Calculated properties

Formula, System, Functional, Remark, Mean length of the stretching bonds [Å], Cartesian force constant between the bond's two atoms (along the bond) [eV/Å²], Share of the named motion in the band [%]
α-cristobalite SiO2(101) with 4.9 single silanols per nm², "band of the antisymmetric Si-O stretch of O bonded to La and two Si (mixed with the Si-O stretch of O bonded to La and Si; one mode per cell) at the reacting site before the step La-O-H* + Hf(NMe2)4 → La-O-Hf(NMe2)3* + HNMe2 (earlier: LaCp3 binds at O-H and loses Cp as CpH, then H2O replaces the grafted group's Cp with OH, releasing CpH (twice)), 1.6 nm² cell", r²SCAN+rVV10, "other bonds also changed, which the equation doesn't show", 1.645, 21.4, 42